Q: What does r²SCAN on HSE06 geometries give for the Ca_Zr–N_O center in monoclinic zirconia (charge +2, spin 1/2, on the O site with 3 Zr at a mean 2.09 Å, about C1 symmetry, nucleus: O with 1 N at 1.33 Å, 2 Zr at 2.22 to 2.49 Å and 1 Ca at 2.30 Å, 1.33 Å from the atom with the most spin) (remark: in a test radical the isotropic part was over 25% off the all-electron value)?
A: The Fermi contact hyperfine coupling a_iso of ¹⁷O is -28.6 MHz and the anisotropic ¹⁷O hyperfine coupling constant b (A∥ = a + 2b) is -32.3 MHz.

Task: estimate the HSE06 result for C on Al's site next to Ge on Al's site in alpha-Al2O3 in R-3c (charge -1, spin 1/2, about C3 symmetry, nucleus: O with 4 Al at 1.84 to 1.98 Å, 4.13 Å from the atom with the most spin, mean of 3 alike) (remark: this charge is never the stable one).
Answer: Fermi contact hyperfine coupling a_iso of ¹⁷O -4.29 MHz, anisotropic ¹⁷O hyperfine coupling constant b (A∥ = a + 2b) -0.69 MHz, CQ(¹⁷O) 2.31 MHz, η 0.80, integrated spin magnetization in the atom's Voronoi volume 0.004 electrons and p-orbital spin population in the atom's PAW sphere 0.003 electrons

Task: estimate the PBEsol on HSE06 geometries result for the Ba_Hf–Cu_i center in m-hafnium oxide (charge 0, spin 1/2, about C1 symmetry, nucleus: O with 1 Cu at 1.93 Å and 3 Hf at 2.13 to 2.21 Å, 1.93 Å from the atom with the most spin).
Answer: Fermi contact hyperfine coupling a_iso of ¹⁷O -28.5 MHz, anisotropic ¹⁷O hyperfine coupling constant b (A∥ = a + 2b) -20.0 MHz, CQ(¹⁷O) -3.51 MHz and integrated spin magnetization in the atom's Voronoi volume 0.119 electrons

Task: estimate the DD-PBE0 on HSE06 geometries result for the Al_Zr–Ta_Hf center in HZO (HfZrO4) in Pc (polar orthorhombic phase, Hf and Zr in alternate (001) planes, charge -1, spin 1/2, about C1 symmetry, nucleus: O with 2 Zr at 2.03 to 2.17 Å and 1 Hf at 2.11 Å, 3.58 Å from the atom with the most spin).
Answer: Fermi contact hyperfine coupling a_iso of ¹⁷O -6.02 MHz, anisotropic ¹⁷O hyperfine coupling constant b (A∥ = a + 2b) -0.99 MHz, CQ(¹⁷O) 1.47 MHz and integrated spin magnetization in the atom's Voronoi volume 0.011 electrons

Q: What does DD-PBE0 on HSE06 geometries give for the point defect Cd_Mg in magnesium oxide (MgO) (charge +1, spin 1/2, about D2h symmetry, nucleus: O with 5 Mg at 2.03 to 2.12 Å and 1 Cd at 2.22 Å, 3.08 Å from the atom with the most spin, mean of 2 alike)?
A: The Fermi contact hyperfine coupling a_iso of ¹⁷O is 7.77 MHz, the anisotropic ¹⁷O hyperfine coupling constant b (A∥ = a + 2b) is -0.17 MHz, the CQ(¹⁷O) is -0.80 MHz and the integrated spin magnetization in the atom's Voronoi volume is -0.004 electrons.